Simulation summary

| Compound | Symmetry | System | Functional | Dissociative adsorption barrier of gas-phase CO (MLIP, on MLIP-relaxed structures) [eV] | ΔE‡(CO* dissociation, MLIP//MLIP) [eV] |
|---|---|---|---|---|---|
| ScNi3Os3P4 | P-6 | (20-21) surface | PET-MAD (on structures that it relaxed, not DFT) | 0.00 | 2.79 |
| (112)-oriented NdNiRuAs2 surface | P4/nmm, no. 129 | - | PET-MAD (on structures that it relaxed, not DFT) | 0.00 | 2.61 |